Computed values

cyclo[C(CH₂CH₃)(SiI₂)CHCHCHCH]* → cyclo[C(CH₂CH₃)(SiI)CHCHCHCH]* + I* on Ni-terminated δ-Ni₂Si(100) (axes b < a < c) was studied in r²SCAN+rVV10//rev-vdW-DF2 (remark: the same calculation in rev-vdW-DF2 missed its lab check), where its activation barrier relative to the adsorbed reactant equals 0.20 eV. SiH₂I* dissociation to SiH₂* + I* at the (111) surface of copper was studied in rev-vdW-DF2 (remark: this method missed its lab check), where its activation barrier relative to the adsorbed reactant equals 0.00 eV. the reaction Al(Me-amd)(CH3)* → Al(CH3)* + Me-amd* on Ru(10-11) (Me-amd: N,N'-dimethylacetamidinate) was studied in optB88-vdW//rev-vdW-DF2 (remark: the same calculation in rev-vdW-DF2 missed its lab check), where its activation barrier relative to the adsorbed reactant equals 0.34 eV. Within rev-vdW-DF2, cleavage of chlorine from surface-bound SiCl₂I₂, with SiClI₂ and Cl both staying adsorbed, on NiSi₂(111) terminated by silicon (remark: this method missed its lab check; a lower path, on which other bonds change too, may exist) is found to have an activation barrier relative to the adsorbed reactant of 0.79 eV and a TS energy vs. gas-phase reactant of 0.19 eV. scission of surface-bound SiHN(CH₃)₂ into surface-bound N(CH₃)₂ and SiH on the Ni/Si termination of NiSi(111) was studied in RPBE//rev-vdW-DF2, where its activation barrier relative to the adsorbed reactant equals 0.05 eV. the reaction Al(C2H5)2(Cp)* → Al(C2H5)(Cp)* + C2H5* on Al-terminated θ-CuAl2(001) was studied in rev-vdW-DF2 (remark: this method missed its lab check), where its activation barrier relative to the adsorbed reactant equals 0.25 eV and its TS energy vs. gas-phase reactant equals -0.91 eV. the elementary step *Zn(N(CH₃)₂) → *Zn + *N(CH₃)₂ over Mo(110) was studied in optB88-vdW//rev-vdW-DF2 (remark: the same calculation in rev-vdW-DF2 missed its lab check; the saddle has no imaginary mode on a rigid slab; the barrier may be too low, as DFT didn't follow the whole path), where its activation barrier relative to the adsorbed reactant equals 0.03 eV. SiCl(CH₃)₂* dissociation to Si(CH₃)₂* + Cl* at the (111) surface of nickel was studied in r²SCAN+rVV10//rev-vdW-DF2 (remark: the same calculation in rev-vdW-DF2 missed its lab check), where its activation barrier relative to the adsorbed reactant equals 0.01 eV. Within RPBE//rev-vdW-DF2, the reaction MoCp2* → Mo(Cp)* + (Cp)* on Si-terminated Mo3Si(110) (remark: the top lies below the separated reactants or products) is found to have an activation barrier relative to the adsorbed reactant of -0.10 eV. the reaction step Ta(NH)Cl₂(ad) → Ta(HCl)NCl(ad) over ε-TaN(101̄1) with nitrogen termination was studied in r²SCAN+rVV10//rev-vdW-DF2 (remark: the same calculation in rev-vdW-DF2 missed its lab check; only an estimate, as no saddle converged; further bonds break past the saddle), where its activation barrier relative to the adsorbed reactant equals 2.74 eV. the reaction SiI* → I* + Si* on Si-terminated MnP-type RhSi(011) (axes b < a < c) was studied in r²SCAN+rVV10//rev-vdW-DF2 (remark: the same calculation in rev-vdW-DF2 missed its lab check), where its activation barrier relative to the adsorbed reactant equals 0.17 eV. the reaction Mo(OH)* → Mo* + OH* on Mo/N-terminated β-Mo2N(001) was studied in optB88-vdW//rev-vdW-DF2 (remark: the same calculation in rev-vdW-DF2 missed its lab check), where its activation barrier relative to the adsorbed reactant equals 0.90 eV. Within r²SCAN+rVV10//rev-vdW-DF2, cyclo[CCCHCHCCCHCH]* → CHCHCCCHCHCC* on the Al/Ir-terminated (110) surface of IrAl (remark: the same calculation in rev-vdW-DF2 missed its lab check) is found to have an activation barrier relative to the adsorbed reactant of 2.10 eV. Within RPBE//rev-vdW-DF2, the bond scission of adsorbed SiFCH₃ that gives CH₃* and SiF* on the Si-terminated (111) surface of CoSi₂ is found to have an activation barrier relative to the adsorbed reactant of 1.44 eV. CH₃* dissociation to CH₂* + H* at the (111) surface of rhodium was studied in rev-vdW-DF2 (remark: this method missed its lab check), where its activation barrier relative to the adsorbed reactant equals 0.41 eV. Within optB88-vdW//rev-vdW-DF2, cyclo[CH₂CH₂CH₂CH₂CH₂CH₂]* to cyclo[CH₂CH₂CH₂CH₂CH₂CH]* + H* over Si-terminated C54-TiSi₂(111) (remark: the same calculation in rev-vdW-DF2 missed its lab check) is found to have an activation barrier relative to the adsorbed reactant of 1.55 eV and a TS energy vs. gas-phase reactant of 1.01 eV.